Computed values

With rev-vdW-DF2, we obtain for an adsorbate layer of NO on NiAl(100) with Al termination (cell cross-section 1.0 nm^2) (remark: the surface itself rearranges; a forced packing, past saturation) a work function of the adsorbate-covered surface at 14.1 per nm² of 6.26 eV and a mean net charge per adsorbate from Bader analysis, coverage 14.1 per nm² of -1.36 e.

Calculations on a freestanding 0.47-nm-thick (110)-oriented thin film of HfSi2 [Cmcm, orthorhombic] (8 atomic layers, symmetric Si termination, as-cut d_12 = 0.38 Å to the subsurface Si layer) with RPBE on rescaled r²SCAN geometries (remark: this method missed its lab check on elements' work functions) yield a Φ of 4.77 eV.

Calculations on a freestanding 2.94-nm-thick (110)-oriented thin film of MoSi2 [I4/mmm, tetragonal] (13 layers of atoms, upper face decorated with ordered hydrogen adatoms at an areal density of 5.6 nm⁻²) with r2SCAN (remark: this method missed its lab check on elements' work functions) yield a mean work function φ (upper and lower surfaces) of 4.80 eV.

Calculations on a freestanding nanowire (growth direction [2-1-10], diameter 0.61 nm) of Ti [P6_3/mmc, hexagonal] (5-atom repeat unit) with r2SCAN (remark: this method missed its lab check on elements' work functions; partly reconstructed from the ideal cut; magnetic here, unlike the bulk, perhaps spuriously) yield a Φ of 3.60 eV.

Calculations on a freestanding 1.19-nm-thick (111)-oriented thin film of Au [Fm-3m, cubic] (5 layers of atoms, upper face decorated with ordered nitrogen adatoms at an areal density of 6.8 nm⁻²) with PBEsol on rescaled r²SCAN geometries (remark: this method missed its lab check on elements' work functions) yield a mean work function φ (upper and lower surfaces) of 5.66 eV.

Calculations on C54-type TiSi2(001), clean and reconstructed, after F adsorption at 11.5 nm⁻² (1.57 nm^2 surface supercell) with r²SCAN+rVV10 (remark: a rebuilt layer, which a real surface needn't reach) yield a surface work function of 5.01 eV and a Φ(modified) − Φ(unmodified) of 0.51 eV.

With rev-vdW-DF2//r²SCAN+rVV10, we obtain for O/ZrN(100) with 9.5 O atoms nm⁻² adsorbed on the originally clean surface (0.84 nm^2 surface supercell) (remark: a rebuilt layer, which a real surface needn't reach; the slab may be too thin) a surface work function of 5.05 eV and a Φ(modified) − Φ(unmodified) of 2.32 eV.

Calculations on a freestanding nanowire (growth direction [2-1-10], diameter 1.18 nm) of Pt2Al3 [P-3m1, trigonal] (29 atoms per unit cell, composition Al17Pt12) with PBEsol on rescaled r²SCAN geometries (remark: this method missed its lab check on elements' work functions; partly reconstructed from the ideal cut) yield a Φ of 4.27 eV.

With rev-vdW-DF2, we obtain for an adsorbate layer of CO on Ni2Al3(10-11) with Al termination (cell cross-section 1.21 nm^2) a work function of the adsorbate-covered surface at 0.8 per nm² of 4.08 eV, a mean net charge per adsorbate from Bader analysis, coverage 0.8 per nm² of -2.94 e, a work function of the adsorbate-covered surface at 4.1 per nm² of 5.04 eV, a mean net charge per adsorbate from Bader analysis, coverage 4.1 per nm² of -2.80 e, a work function of the adsorbate-covered surface at 5.8 per nm² of 5.00 eV and a mean net charge per adsorbate from Bader analysis, coverage 5.8 per nm² of -2.15 e.

With PBEsol on rescaled r²SCAN geometries, we obtain for a freestanding 1.66-nm-thick (101)-oriented thin film of IrSi [Pnma, orthorhombic] (24 atomic planes, both surfaces ending in Ir 0.21 Å above the adjacent Si plane as cut) (remark: this method missed its lab check on elements' work functions) a Φ of 4.74 eV.

Calculations on a free-standing 0.43 nm diameter [001] nanowire of PdSi [Pnma] (6 atoms per repeat, as Pd3Si3) with RPBE on rescaled r²SCAN geometries (remark: this method missed its lab check on elements' work functions; partly reconstructed from the ideal cut; counted from a Fermi level inside its gap) yield a Φ of 4.26 eV.

With PBEsol on rescaled r²SCAN geometries, we obtain for a freestanding nanowire (growth direction [100], diameter 1.17 nm) of PtSi [Pnma, orthorhombic] (40 atoms per unit cell, composition Pt20Si20) (remark: this method missed its lab check on elements' work functions; partly reconstructed from the ideal cut) a Φ of 4.72 eV.

With PBEsol on rescaled r²SCAN geometries, we obtain for a free-standing 1.86 nm thick (100) film of ScAl [Pm-3m] (11 atomic layers, both faces Al-terminated) (remark: this method missed its lab check on elements' work functions) a Φ of 3.84 eV.

With r2SCAN, we obtain for a freestanding 1.1-nm-thick (0001)-oriented thin film of NbSi2 [P6_222, hexagonal] (thickness of 5 atomic planes) (remark: this method missed its lab check on elements' work functions) a Φ of 4.06 eV.

With PBEsol on rescaled r²SCAN geometries, we obtain for a freestanding 0.8-nm-thick (100)-oriented thin film of CuAl2 [I4/mcm, tetragonal] (8-atomic-layer slab with two Al-terminated surfaces, each cleaved 1.09 Å above the underlying Al layer, top side carrying an ordered H adlayer of 3.5 × 10¹⁴ atoms/cm²) (remark: this method missed its lab check on elements' work functions) a mean work function φ (upper and lower surfaces) of 4.57 eV.

With rev-vdW-DF2//r²SCAN+rVV10, we obtain for S/CoSi2(111) (Si-Co-Si trilayer termination) at 3.6 S nm⁻², from the clean surface (1.10 nm^2 surface supercell) (remark: a rebuilt layer, which a real surface needn't reach) a surface work function of 5.32 eV and a Φ(modified) − Φ(unmodified) of 0.02 eV.

Calculations on single Cs atom on free-standing monolayer 1H-TaS2 with one S of the top layer substituted by O (landing site when arriving from above, periodic 48-atom sheet) with rev-vdW-DF2 yield an adatom-side work function of 4.70 eV.

With RPBE on rescaled r²SCAN geometries, we obtain for a freestanding 0.37-nm-thick (10-10)-oriented thin film of TaSi2 [P6_222, hexagonal] (5 atomic layers, symmetric Si termination, as-cut d_12 = 0.66 Å to the subsurface Si layer) (remark: this method missed its lab check on elements' work functions) a Φ of 4.46 eV.

Calculations on a freestanding nanowire (growth direction [2-1-10], diameter 1.56 nm) of TaN [P-6m2, hexagonal] (52 atoms per unit cell, composition Ta26N26) with RPBE on rescaled r²SCAN geometries (remark: this method missed its lab check on elements' work functions) yield a Φ of 4.37 eV.

With rev-vdW-DF2, we obtain for a C5H4CH3(ads) layer on the Ir(100) slab (cell cross-section 1.86 nm^2) (remark: a forced packing, past saturation) a work function of the adsorbate-covered surface at 3.2 per nm² of 3.60 eV and a mean net charge per adsorbate from Bader analysis, coverage 3.2 per nm² of -0.33 e.

With rev-vdW-DF2, we obtain for an adlayer of atomic Al on Al/Cu-terminated η2-CuAl(001) (axes b < c < a) (cell cross-section 1.23 nm^2) a work function of the adsorbate-covered surface at 12.2 per nm² of 4.27 eV, a mean net charge per adsorbate from Bader analysis, coverage 12.2 per nm² of 0.15 e, a work function of the adsorbate-covered surface at 14.6 per nm² of 4.28 eV, a mean net charge per adsorbate from Bader analysis, coverage 14.6 per nm² of 0.14 e, a work function of the adsorbate-covered surface at 17.0 per nm² of 4.21 eV and a mean net charge per adsorbate from Bader analysis, coverage 17.0 per nm² of 0.12 e.

Calculations on an adlayer of atomic O on Si/Ti-terminated Ti5Si3(0001) (1.44 nm² cell) with rev-vdW-DF2 (remark: the surface itself rearranges; the program warned about an electronic state; may be far too high, as forms that rebuild the surface were set aside) yield a work function of the adsorbate-covered surface at 19.4 per nm² of 5.38 eV and a mean net charge per adsorbate from Bader analysis, coverage 19.4 per nm² of -1.39 e.

With RPBE on rescaled r²SCAN geometries, we obtain for a freestanding 2.99-nm-thick (0001)-oriented thin film of Ru [P6_3/mmc, hexagonal] (14 layers of atoms, upper face decorated with ordered fluorine adatoms at an areal density of 7.9 nm⁻²) (remark: this method missed its lab check on elements' work functions) a mean work function φ (upper and lower surfaces) of 5.50 eV.

With r²SCAN+rVV10, we obtain for H adsorbed on clean Mo(100), coverage 15.2 nm⁻² (0.79 nm^2 surface supercell) (remark: r2SCAN+rVV10's magnetism here may be an artefact; this method missed its lab check on level shifts) a surface work function of 4.91 eV and a Φ(modified) − Φ(unmodified) of 0.76 eV.

Calculations on a freestanding nanowire (growth direction [110], diameter 0.99 nm) of Co [Fm-3m, cubic] (18-atom repeat unit) with r²SCAN on rescaled PBEsol geometries (remark: this method missed its lab check on elements' work functions) yield a Φ of 4.50 eV.

Calculations on a freestanding 1-nm-thick (0001)-oriented thin film of Cu2Al3 [P-3m1, trigonal] (10 atomic planes, both surfaces ending in Al 0.95 Å above the adjacent Cu plane as cut) with r2SCAN (remark: this method missed its lab check on elements' work functions) yield a Φ of 4.23 eV.

With rev-vdW-DF2//r²SCAN+rVV10, we obtain for Cl adsorbed on clean Rh(100), coverage 10.5 nm⁻² (1.15 nm^2 surface supercell) (remark: r2SCAN+rVV10 missed its lab check on level shifts; r2SCAN+rVV10's magnetism here may be an artefact) a surface work function of 5.60 eV and a Φ(modified) − Φ(unmodified) of 0.22 eV.

With r2SCAN, we obtain for a freestanding 1.13-nm-thick (112)-oriented thin film of NbAs [I4_1md, tetragonal] (10 atomic planes, different top and bottom terminations (top: Nb), ordered array of 3.2 Cl adatoms per nm² on the upper surface) (remark: this method missed its lab check on elements' work functions; magnetic here, unlike the bulk, perhaps spuriously) a mean work function φ (upper and lower surfaces) of 4.59 eV.

Calculations on initially bare NbN(100) with 2.6 N per 100 Å² replaced by O (0.78 nm^2 surface supercell) with rev-vdW-DF2//r²SCAN+rVV10 (remark: a rebuilt layer, which a real surface needn't reach) yield a surface work function of 4.19 eV and a Φ(modified) − Φ(unmodified) of 0.63 eV.

With PBEsol on rescaled r²SCAN geometries, we obtain for a free-standing 0.76 nm thick (111) film of CoSi [P213] (12 atomic layers, unlike faces with the top one Co-terminated and cut 0.71 Å above the next Si layer, with 3 N atoms/nm² adsorbed in an ordered layer on the top face) (remark: this method missed its lab check on elements' work functions) a mean work function φ (upper and lower surfaces) of 5.21 eV.

With PBEsol on rescaled r²SCAN geometries, we obtain for a freestanding 1.83-nm-thick (112)-oriented thin film of Pt2Si [I4/mmm, tetragonal] (thickness of 9 atomic planes) (remark: this method missed its lab check on elements' work functions) a Φ of 5.30 eV.

With r2SCAN, we obtain for a freestanding nanowire (growth direction [110], diameter 0.84 nm) of Ta2Si [I4/mcm, tetragonal] (30 atoms per unit cell, composition Ta20Si10) (remark: this method missed its lab check on elements' work functions; partly reconstructed from the ideal cut; magnetic here, unlike the bulk, perhaps spuriously) a Φ of 3.98 eV.